cubic wolfram (W) [Im-3m], adsorbed H* on the (110) facet, on unreconstructed stepped (5 4 -1) with 11.6 Å terraces and step edges parallel to [1-11], one H every 8.2 Å along the step direction / GGA-PBEsol (remark: the same calculation in r2SCAN+rVV10 missed its lab check) / energy gain on moving from the preferred terrace site to the preferred step site (positive if more stable at the step): 0.18 eV / change in step energy per unit length on moving H from the terrace to the step: -22 meV/Å / base-10 logarithm of the occupation of the most favourable step site relative to the most favourable terrace site (dilute Boltzmann approximation, 25 °C): 3.0 / base-10 logarithm of the occupation of the most favourable step site relative to the most favourable terrace site (dilute Boltzmann approximation, 200 °C): 1.9 / base-10 logarithm of the occupation of the most favourable step site relative to the most favourable terrace site (dilute Boltzmann approximation, 400 °C): 1.3